First-principles data

| formula | system | method | remark | molecular adsorption energy (negative if bound) [eV] |
|---|---|---|---|---|
| amorphous SiO2 with 4.1 OH per nm² | Mo(CO)6 adsorbed on a full inhibitor layer of trimethoxy(phenyl)silane (bound by SiPh(OMe)3 + H* → SiC8H11O2* + CH4O; 2.1 per nm²), less one molecule per cell,, 1.45 nm² cell | rev-vdW-DF2//r2SCAN+rVV10 | not checked against measurements; one patch of a glass that a learned potential made; the reference layer relaxed to a lower form; the slab has a lower form | -0.66 |
| bare Ru(0001) | tricarbonyl(1,3-cyclohexadiene)ruthenium adsorbed on a full inhibitor layer of acetic acid (bound by AcOH → C2H3O2* + ½ H2; 7.6 per nm²), less one molecule per cell,, 1.57 nm² cell | rev-vdW-DF2//r2SCAN+rVV10 | not checked against measurements | -0.36 |
| a-Si3N4 with 4.3 NH2/nm² and 4.3 NH/nm² | Si2Cl6 adsorbed, 1.16 nm² cell | rev-vdW-DF2//r2SCAN+rVV10 | not checked against measurements; includes a surface proton's move; one patch of a glass that a learned potential made; the slab has a lower form | -1.15 |
| bare W(110) slab | (cyclopentadienyl)tris(dimethylamido)hafnium adsorbed on a full inhibitor layer of acetylacetone (enol) (bound by Hacac → C5H7O2* + ½ H2; 2.7 per nm²), 1.48 nm² cell | rev-vdW-DF2//r2SCAN+rVV10 | not checked against measurements | -0.69 |